First-principles data

| crystal | case | method | remark | result |
|---|---|---|---|---|
| amorphous phase of In-Ga-Zn-O with 1:4:1 cation stoichiometry | O atom (of a hydroxyl; neighbours Zn at 1.91 Å (which has 4 O), In at 2.18 Å (6 O); H at 0.973 Å; 0.97 Å from the defect) at interstitial H (charge +1; as a hydroxyl; nearest metals Zn at 2.4 Å, Ga at 2.6 Å, In at 2.7 Å, Ga at 2.9 Å and Ga at 3.3 Å) | LAK on r2SCAN geometries | such values missed their lab check; a learned potential made the glass | quadrupole coupling C_Q of ¹⁷O -6.42 MHz; field-gradient asymmetry η 0.66 |
| amorphous phase of In-Ga-Zn-O with 2:3:1 cation stoichiometry | O atom (bonded to 1 In, 1 Ga and 2 Zn; 2.79 Å from the defect) at interstitial H (charge -1; as H on metal; nearest metals Zn at 1.7 Å, Zn at 2.0 Å, In at 2.4 Å, In at 2.8 Å and Ga at 3.6 Å) | HSE06 on r2SCAN geometries | such values missed their lab check; a learned potential made the glass; usually not the lowest form at this charge; includes a lasting rearrangement of the glass | quadrupole coupling C_Q of ¹⁷O -2.24 MHz |
| amorphous In-Ga-O with In:Ga = 1:2 | O atom (bonded to 3 In and 1 Ga at 1.88 to 2.51 Å), defect-free, quenched sample 3 | r2SCAN meta-GGA | such values missed their lab check; a learned potential made the glass; the sign means little, as η is near 1 | quadrupole coupling C_Q of ¹⁷O -1.91 MHz; field-gradient asymmetry η 0.96 |
| amorphous Ga-Zn-O with Ga:Zn = 5:1 | O atom (bonded to 2 Ga and 1 Zn; 2.27 Å from the defect) at an O vacancy holding one H (charge +1; as H on metal; the missing O was bonded to 3 Ga; nearest metals Ga at 1.8 Å, Ga at 1.8 Å, Ga at 2.0 Å, Zn at 2.9 Å and Ga at 3.0 Å) | HSE06 on r2SCAN geometries | such values missed their lab check; a learned potential made the glass | quadrupole coupling C_Q of ¹⁷O 5.20 MHz |
| amorphous In-Ga-O with In:Ga = 2:1 | O atom (bonded to 4 In; 3.11 Å from the defect) at interstitial H (charge -1; as H on metal; nearest metals In at 1.8 Å, Ga at 2.5 Å, Ga at 2.8 Å, Ga at 2.9 Å and Ga at 3.0 Å) | HSE06 on r2SCAN geometries | such values missed their lab check; a learned potential made the glass; usually not the lowest form at this charge; includes a lasting rearrangement of the glass | quadrupole coupling C_Q of ¹⁷O 1.59 MHz |
| amorphous Ga-Zn-O with Ga:Zn = 2:1 | O atom (bonded to 2 Ga and 1 Zn; 2.65 Å from the defect) at interstitial H (charge +1; as a hydroxyl; nearest metals Ga at 2.3 Å, Ga at 2.6 Å, Ga at 2.7 Å, Ga at 3.1 Å and Ga at 3.3 Å) | HSE06 on r2SCAN geometries | such values missed their lab check; a learned potential made the glass; includes a lasting rearrangement of the glass | quadrupole coupling C_Q of ¹⁷O 5.49 MHz |
| amorphous In-Zn oxide (In:Zn = 5:1) | O atom (bonded to 4 In; 2.73 Å from the defect) at an O vacancy with one H 2.8 Å away (charge -1; as H on metal; the missing O was bonded to 2 In and 1 Zn; the metals nearest to the vacant site are In at 1.8 Å, Zn at 1.9 Å, In at 2.5 Å, Zn at 2.7 Å and In at 3.6 Å) | r2SCAN meta-GGA | such values missed their lab check; a learned potential made the glass; it may ionize in a larger cell; metals trap two of the electrons, and in HSE06 such forms are almost never as stable as charge +1 | quadrupole coupling C_Q of ¹⁷O 2.19 MHz; field-gradient asymmetry η 0.41 |
| amorphous Ga-Zn oxide (Ga:Zn = 1:1) | O atom (bonded to 2 Ga and 1 Zn; 2.91 Å from the defect) at an O vacancy (charge 0; the missing O was bonded to 1 Ga and 2 Zn; nearest metals Ga at 1.5 Å, Zn at 1.8 Å, Zn at 2.1 Å, Ga at 2.8 Å and Ga at 3.3 Å) | LAK on r2SCAN geometries | such values missed their lab check; a learned potential made the glass; the sign means little, as η is near 1 | quadrupole coupling C_Q of ¹⁷O 4.04 MHz |
| glassy Ga₂O₃ | O atom (bonded to 3 Ga at 1.83 to 2.03 Å), defect-free, quenched sample 5 | r2SCAN meta-GGA | such values missed their lab check; a learned potential made the glass | quadrupole coupling C_Q of ¹⁷O 4.76 MHz; field-gradient asymmetry η 0.49 |
| amorphous In-Zn-O with In:Zn = 1:5 | O atom (bonded to 4 Zn; 3.93 Å from the defect) at interstitial H (charge -1; as a hydroxyl; nearest metals Zn at 2.4 Å, Zn at 2.4 Å, Zn at 2.6 Å, Zn at 2.8 Å and In at 2.9 Å) | HSE06 on r2SCAN geometries | such values missed their lab check; a learned potential made the glass; it may ionize in a larger cell; metals trap two of the electrons, and in HSE06 such forms are almost never as stable as charge +1 | quadrupole coupling C_Q of ¹⁷O 5.35 MHz |
| amorphous Ga-Zn-O with Ga:Zn = 1:2 | O atom (bonded to 1 Ga and 2 Zn; 2.84 Å from the defect) at an O vacancy holding one H (charge +1; as H on metal; the missing O was bonded to 1 Ga and 3 Zn; nearest metals Zn at 1.7 Å, Zn at 2.3 Å, Zn at 2.5 Å, Zn at 2.6 Å and Ga at 3.3 Å) | r2SCAN meta-GGA | such values missed their lab check; a learned potential made the glass; includes a lasting rearrangement of the glass | quadrupole coupling C_Q of ¹⁷O 5.55 MHz; field-gradient asymmetry η 0.24 |
| amorphous In-Ga-Zn oxide (In:Ga:Zn = 1:2:1) | O atom (bonded to 1 In and 2 Ga; 2.84 Å from the defect) at an O vacancy holding two H (charge 0; as two H on metals; the missing O was bonded to 1 In, 1 Ga and 1 Zn; nearest metals Zn at 1.8 Å, Ga at 2.1 Å, In at 2.6 Å, Ga at 3.1 Å and Ga at 3.2 Å) | LAK on r2SCAN geometries | such values missed their lab check; a learned potential made the glass | quadrupole coupling C_Q of ¹⁷O 5.11 MHz |
| amorphous In-Ga-Zn oxide (In:Ga:Zn = 2:1:3) | O atom (bonded to 1 In, 1 Ga and 2 Zn; 3.22 Å from the defect) at interstitial H (charge +1; as a hydroxyl; nearest metals Zn at 2.4 Å, Zn at 2.5 Å, In at 2.5 Å, Ga at 2.7 Å and In at 2.7 Å) | HSE06 on r2SCAN geometries | such values missed their lab check; a learned potential made the glass; includes a lasting rearrangement of the glass | quadrupole coupling C_Q of ¹⁷O -2.76 MHz |
| amorphous In-Ga-O with In:Ga = 1:5 | O atom (bonded to 3 Ga at 1.86 to 1.91 Å), defect-free, quenched sample 6 | HSE06 on r2SCAN geometries | such values missed their lab check; a learned potential made the glass | quadrupole coupling C_Q of ¹⁷O 7.38 MHz |
| amorphous Ga-Zn-O with Ga:Zn = 1:5 | O atom (bonded to 4 Zn; 2.69 Å from the defect) at interstitial H (charge -1; as a hydroxyl; nearest metals Zn at 2.4 Å, Zn at 2.6 Å, Zn at 2.7 Å, Zn at 2.7 Å and Zn at 2.7 Å) | HSE06 on r2SCAN geometries | such values missed their lab check; a learned potential made the glass; metals trap two of the electrons, and in HSE06 such forms are almost never as stable as charge +1; includes a lasting rearrangement of the glass | quadrupole coupling C_Q of ¹⁷O 3.50 MHz |
| amorphous phase of In-Ga-Zn-O with 2:1:1 cation stoichiometry | O atom (of a hydroxyl; neighbours Ga at 1.91 Å (which has 4 O), Zn at 2.00 Å (4 O), In at 2.47 Å (7 O); H at 0.981 Å; 0.98 Å from the defect) at interstitial H (charge -1; as a hydroxyl; nearest metals Ga at 2.2 Å, Zn at 2.3 Å, In at 2.4 Å, In at 3.0 Å and In at 3.0 Å) | r2SCAN meta-GGA | such values missed their lab check; a learned potential made the glass; it may ionize in a larger cell; metals trap two of the electrons, and in HSE06 such forms are almost never as stable as charge +1 | quadrupole coupling C_Q of ¹⁷O -5.46 MHz; field-gradient asymmetry η 0.31 |